Simulation summary

compound  space group  system  method  result  experimental value
orthorhombic CoHfP  Pnma  -  PBE  net magnetic moment 0.00 μB per atom  -
Mn3AlH  P4mm  -  r2SCAN  density 5.76 g/cm³; energy above competing phases -44 meV/atom; cohesive energy 3.32 eV/atom; states at Fermi level 0.35 per eV per atom  -
rhombohedral AcCsF4  R-3m  -  HSE06  computed band gap 7.89 eV  -
MoTc2Ga2Ge4  I4mm  -  PBEsol  formation energy -0.28 eV per atom  -
monoclinic CrYSiO5  C2/c  -  r2SCAN+U  spin polarisation of a current along its best direction 0.0 %; largest altermagnetic splitting 0.00 eV; mean altermagnetic splitting 0.000 eV; lead of the best altermagnetic order over the best other -1.5 meV per magnetic atom  -
tetragonal Bi2Ba4O  I-42d  -  r2SCAN+rVV10  formation energy -1.46 eV per atom  -
hexagonal V6BAs2  P-62m  -  PBEsol  net magnetic moment 0.00 μB per atom  -
cubic FeZr6Sb  Fm-3m  -  PBE  net magnetic moment 0.00 μB per atom  -
tetragonal CoKO2  P4_12_12  -  r2SCAN  net magnetic moment 0.00 μB per atom  -
RhPb  P63/mmc  -  r2SCAN  computed band gap 0.00 eV  -
trigonal OsHf3C2  P-3m1  -  r2SCAN  volume 14.3 Å³ per atom  -
spinel MgLu2Se4  -  gap: HSE06, wavelength: 589, thickness: 500  r2SCAN+rVV10 with independent particles and HSE06's gap, at 589 nm  refractive index at 589 nm, if that lies below the direct gap 2.56; birefringence at 589 nm, if that lies below the direct gap 0.000  -
Rb3SbSe4  I-43m  -  HSE06  computed band gap 2.57 eV  -
hexagonal Sn3Sc5  P6_3/mcm  -  PBEsol, harmonic  lowest optical phonon at Γ (negative if imaginary) by PBEsol 56 cm⁻¹; highest phonon at Γ without the LO shift by PBEsol 284 cm⁻¹; lowest phonon among the waves that double the cell (negative if imaginary) by PBEsol 57 cm⁻¹; most imaginary phonon (negative, or 0 if there is none) by PBEsol 0 cm⁻¹; top of the phonon spectrum by PBEsol 284 cm⁻¹; mean phonon frequency by PBEsol 160 cm⁻¹  -
NbV2O6  P42/mnm  transition: Curie  PBE force theorem  Curie-Weiss temperature by the force theorem 511 K; magnon bandwidth by the force theorem 275 meV; spin-wave stiffness by the force theorem 554 meV Å²  -
trigonal Fe2K3Cl9  P-3m1  -  r2SCAN+U+rVV10  computed band gap 2.18 eV  -
tetragonal CuLaBaO4  I4mm  ISPIN = 1  r2SCAN  computed band gap 0.00 eV  -
tetragonal MoRh2O6  P4_2/mnm  -  PBE  formation energy -1.24 eV per atom  -
hexagonal Ir2DySb  P6_3/mmc  -  PBE  formation energy -0.55 eV per atom  -
SrFeNiAs2  I-4m2  -  r2SCAN  density 6.16 g/cm³; energy above competing phases -1 meV/atom; cohesive energy 4.06 eV/atom; states at Fermi level 0.47 per eV per atom  -
Au2MnAl  Cmmm  -  r2SCAN  density 12.19 g/cm³; energy above competing phases 33 meV/atom; cohesive energy 3.76 eV/atom; states at Fermi level 0.31 per eV per atom  -
rhombohedral RhTe6  R-3  -  r2SCAN+rVV10  states at Fermi level 0.463 per eV per atom  -
cubic V16Ta5Zr3  P-43m  ISPIN = 1  r2SCAN  formation energy -0.02 eV per atom  -
CsCl-type barium sulphide  -  -  HSE06  computed least direct gap 2.51 eV  BaS (NaCl type, Fm-3m): smallest direct gap 3.94 eV (single crystal, 2 K, direct gap at X point)